Within DFT (PBE), anti-K2NiF4-type Ca4Bi2O (remark: doubtful) is found to have a mean clamped-ion dielectric constant of 11.41 and a static refractive index n(0) averaged over directions of 3.378.

HgCd7S6Te2 in P3m1 was studied in SevenNet-0 (machine-learned potential), where its elastic constant C44 equals 10.69 GPa, its Hill-averaged Poisson ratio equals 0.371, its longitudinal wave velocity of the polycrystalline aggregate equals 3.423 km/s, its transverse sound velocity vt of the polycrystalline aggregate equals 1.550 km/s and its Debye temperature derived from elastic moduli equals 170.0 K.